| Crystal | Theory | Remark | Result | experiment |
|---|---|---|---|---|
| Ba$_4$As$_2$O (001)/InGaP$_2$ (001) [zincblende (100)] | r2SCAN+rVV10 | - | work of separation 1.07 J/m²; shortest distance across 2.61 Å; interface dipole -0.932 eV | - |
| InP/In0.875Al0.125P on AlP0.4375Sb0.5625(001) | HSE06+SOC | - | electron barrier from the first layer into the second 0.169 eV; hole barrier from the first layer into the second 0.0623 eV; calculated first layer's gap 1.39 eV; calculated second layer's gap 1.62 eV | - |
| Cs$_2$GeF$_6$ (111)/ZnO (10-10) | r2SCAN+rVV10 | - | work of separation 0.561 J/m²; shortest distance across 2.36 Å; interface dipole -1.86 eV | - |
| Pb3Tc on amorphous Al2O3 | r2SCAN with HSE06 band edges | a learned potential made the glass; doubtful | hole barrier 4.26 eV | - |
| I-4 Ni3P(110) on C2/m Zn2V2O7(110), fit 2 | r2SCAN+rVV10 with HSE06 band edges | this method failed a lab check: a barrier's change between two metals on one substrate | electron barrier 0.320 eV; hole barrier 3.13 eV | - |
| In on top of InP (110) | r2SCAN with HSE06 band edges | this method failed a lab check: a barrier's change between two contacts on one III–V crystal; this method failed a lab check: a barrier's change between two nitrides or other such compounds on Si or Ge | electron barrier 0.452 eV; hole barrier 0.884 eV | In on InP: Schottky barrier for electrons 0.3 eV (n-type, approximate typical value) |
| hexagonal C (0001)/BaSi$_2$O$_5$ (100) | r2SCAN+rVV10 | - | shortest distance across 3.25 Å; interface dipole 0.0375 eV | - |
| Ni$_3$Si (100)/SrZnF$_4$ (001) | r2SCAN+rVV10 | this method failed a lab check: work of separation | work of separation 0.754 J/m² | - |
| P63/mmc Cr2AlC(0001) on I4/mmm SnF4(001) | r2SCAN+rVV10 | - | shortest distance across 1.69 Å; interface dipole -2.50 eV | - |
| P63/mmc Er(10-10) on I4/mmm Ba2ZrS4(001) | r2SCAN+rVV10 | - | shortest distance across 2.74 Å; interface dipole 1.18 eV | - |
| LaZn (111)/CaF$_2$ (111), fit 3 | r2SCAN+rVV10 | this method failed a lab check: work of separation | work of separation 0.530 J/m² | - |
| rhombohedral Al$_2$O$_3$ (01-12) covered by hexagonal GaN (10-10) | r2SCAN+rVV10 with HSE06 band edges | - | valence offset (film less substrate) 2.00 eV; conduction offset (film less substrate) -2.99 eV | the interface of GaN with Al2O3: valence band offset 1.8 eV (in size, film, plasma-enhanced ALD Al2O3, XPS and UPS), conduction band offset 2.1 eV (in size, film, plasma-enhanced ALD Al2O3, XPS and UPS) |